| compound | space group | method | remark | result |
|---|---|---|---|---|
| AuCu<sub>6</sub>Si | P-6m2, #187 | DFT-r2SCAN | - | E<sub>f</sub> -0.03 eV per atom |
| RuPt | P4/mmm, #123 | PBEsol+DMFT | - | largest long-lived d-shell local moment in the paramagnetic state 0.261 μ_B; instantaneous d-shell moment (maximum over sites) 1.618 μ_B; ratio of the quasiparticle effective mass to the band mass 1.202 |
| Sr<sub>2</sub>ZnSbBi | Cmc2<sub>1</sub>, #36 | DFT-PBEsol | doubtful: the gap is so narrow that the bands may be inverted | direction-averaged hole mass m<sub>h</sub> (harmonic mean) 0.127 m₀ |
| CsScSe<sub>2</sub> | R-3m, #166 | DFT-HSE06 | - | theoretical VBM–CBM gap 2.24 eV |
| Sc3Ga | Pm-3m | DFT-PBEsol | - | Debye temperature (elastic) 378.1 K |
| ordered Mg<sub>0.4</sub>Zn<sub>0.6</sub>S<sub>0.4</sub>Se<sub>0.2</sub>Te<sub>0.4</sub> | Cm, #8 | PET-OMat-S (machine-learned potential) | - | E<sub>f</sub> -0.81 eV per atom |
| ScAsO<sub>4</sub> (scandium arsenate) | P2<sub>1</sub>/c, #14 | WC | doubtful: it includes the strain energy of another functional's geometry | E<sub>f</sub> -2.29 eV per atom |
| MgSc2O4 | R3m | DD-RSH-CAM | - | theoretical lowest direct band-gap energy E<sub>dir</sub> 7.826 eV |